Computed values

B3LYP-D4/C-PCM predicts that the first transition state in the aqueous cleavage of the Ge-O bond of Ge(OH)3-OH by H2O2 (keeping its O-O bond) (3 further explicit waters, etchant at 1 mol/L, associative path; at this point: Ge-O forms and 2 H transfers) has a germanium–oxygen separation along the bond to the leaving group of 1.865 Å, an imaginary frequency magnitude of 574 cm^-1, an interatomic distance r(Ge-O) for the developing bond of 1.982 Å and an angle between the incoming and leaving groups at the reaction center of 176 degrees.

B3LYP-D4/C-PCM gives the third intermediate in the aqueous cleavage of the Ge-O bond of GeCl3-OGeH3 (a cluster model of GeO2) by HF with H3O⁺ (3 further explicit waters, etchant at 1 mol/L, its parts already together, associative path; at this point: adduct) a germanium–oxygen separation along the bond to the leaving group of 1.960 Å, a new Ge–F bond length of 1.857 Å and an angle θ between the newly formed bond and the bond to the leaving group (LG) of 86 degrees.

B3LYP-D4/C-PCM predicts that the third transition state in the aqueous cleavage of the Ge-O bond of Ge(OH)2F-OGe(OH)3 (a cluster model of GeO2) by acid hydrolysis with H3O⁺ (3 further explicit waters, etchant at 1 mol/L, associative path; at this point: H transfer) has a germanium–oxygen separation along the bond to the leaving group of 1.930 Å and an imaginary frequency magnitude of 284 cm^-1.